DFT results

HSE06 hybrid DFT run on PtRh2V3 (space group P4/mmm) finished: calculated band gap = 0.00 eV
GGA-PBEsol run on W5Ti7 (space group Cmmm) finished: density of states within about 0.4 eV of the Fermi level = 1.381 states/eV per atom
AM05 run on AgSbTe2 (space group Cmmm) finished: density of states within about 0.2 eV of the Fermi level = 0.402 states/eV per atom, mean Fermi velocity = 7.861 10⁵ m/s
GGA-PBEsol run on Al3Ru2Mn (space group P4/mmm), constrained to the MnFe2Al3 lattice finished: density of states within about 0.2 eV of the Fermi level = 0.679 states/eV per atom, spin polarisation near the Fermi level = -22.71 %, largest spin moment on one atom = 1.920 μB, orbital moment of the most magnetic element = 0.041 μB